DFT results

orthorhombic TiNb₂Al₉ (space group Fmmm), neutral O interstitial defect (Oᵢ), 36-atom simulation cell, with respect to the elemental phases by OFR2 (remark: doubtful: it includes the strain energy of another functional's geometry) -> defect formation energy -1.9 eV
perovskite YTiO3 (space group Pnma), Cl substituting for O (5-fold site), 1 in 24 by r²SCAN -> lattice parameter a 5.810 Å, b-axis lattice constant 7.622 Å, c-axis length 5.354 Å, ⟨d⟩ from the doped site to its 2 NNs 2.353 Å, volumetric strain based on volume per atom 3.035 %
(001) monoclinic Mn₂Fe surface (space group C2/c), film 9.8 angstroms in thickness by r2SCAN+rVV10 (remark: doubtful: it includes the strain energy of another functional's geometry) -> surface energy γ 3.4 J/m^2
rhombohedral BeCd₃TeSe₃ (space group R3m) by HSE06 -> polycrystalline shear modulus in the Voigt-Reuss-Hill approximation 21.05 GPa, Young's modulus E in the Hill approximation 55.75 GPa, E_mix (ref. BeCd₃Se₄ and BeCd₃Te₄, both P4̄3m) 13.68 meV/atom, ν (Hill average) 0.324, longitudinal acoustic velocity (polycrystalline average) 3.843 km/s, transverse sound velocity vt of the polycrystalline aggregate 1.961 km/s
(101̄0) hexagonal Sc₃RhAl₃Sn₂ surface (space group P6̄2m), film 12.0 angstroms in thickness by HSE06 -> electron work function 3.7 eV
Ag3PO3 (space group R3c) by r²SCAN -> average electron effective mass 0.47 m0
triclinic In₂AsSb (space group P1), neutral As monovacancy (V_As) (site 2 of 2), 32-atom simulation cell, with respect to the elemental phases by r²SCAN -> defect formation energy 2.6 eV
HfTiGe4 (space group Amm2), (010) surface, 5.6 Å film by vdW-DF2 (remark: doubtful: the cells may differ in a second way, such as a distortion that only some of them made, so their differences needn't come from the stated change) -> electron work function 4.7 eV
GeBiTe3 (space group P-31m), Pb substituting for Bi, 1 in 6 by HSE06+D3(BJ) -> theoretical widest DOS gap near the Fermi level EF 0.729 eV, theoretical energy gap between occupied and unoccupied states 0.000 eV
tetragonal SrLa₅In₄ (space group P4/mmm) by r²SCAN -> lattice parameter a 3.955 Å, c-axis length 22.08 Å
hexagonal CaSb (space group P6̄2m), neutral Ca self-interstitial (Caᵢ), cell size N_atoms = 36 by r²SCAN (remark: doubtful: the cell's symmetry or starting geometry may have kept it from a lower structure) -> largest host-atom relaxation distance 0.455 Å
(100) orthorhombic Pt₅Cu₂Ga surface (space group Pbam), film 10.7 angstroms in thickness by PBEsol -> electron work function 5.0 eV
tetragonal SrCa₂Zn₂ (space group P4/mbm), Ga replacing Zn (Ga_Zn), 1/12 substitution by PBEsol -> energy of substitution -0.4 eV
tetragonal Ti₂Fe (space group I4/mmm) by PBEsol -> softest optical mode frequency at q = 0 (negative if unstable) 202.2 cm^-1
(110) cubic LaYPdCu surface (space group F4̄3m), film 7.5 angstroms in thickness by PET-OMat-S (machine-learned potential) -> surface energy γ 0.8 J/m^2
(010) orthorhombic TiCoP surface (space group Pnma), film 5.3 angstroms in thickness by MS1 -> N(E) within ~0.2 eV of EF 0.807 states/eV per atom